## Cu2MgCe (P6_3/mmc, hexagonal)
r2SCAN results
average volume per atom: 19.7 A^3/atom

## (1 1 0)-oriented C11b WSi2 surface
r2SCAN results
work function Φ: 4.22 eV
lab value: WSi2 (I4/mmm): work function 4.62 eV

## Nb2Pd3Se8 (Pbam)
DD-RSH-CAM with spin-orbit coupling results
calculated bandgap energy: 0.83 eV

## Rb2GeTe5 (I4/mcm)
r²SCAN+rVV10 results
formation enthalpy: -0.59 eV per atom

## tetragonal Cu2S
HSE06 results
calculated bandgap energy: 1.74 eV
lab value: Cu2S (P21/c): band gap 1.2 eV (p-type)

## Pd12Cu6Ga (R-3), (32-51) surface
r2SCAN results
work function Φ: 5.00 eV

## TiZn7Mg24Te32 (P-43m, cubic)
r²SCAN+rVV10 results
remark: the magnetic order is undecided
site magnetic moment (max.): 1.59 Bohr magnetons
saturation magnetisation μ_0M_s: 0.01 T
lowest energy among non-FM spin configurations, referenced to FM: 0.0 meV per magnetic atom

## Zr8O3N2 (R-3m)
r2SCAN results
magnetization M: 0.00 μB/atom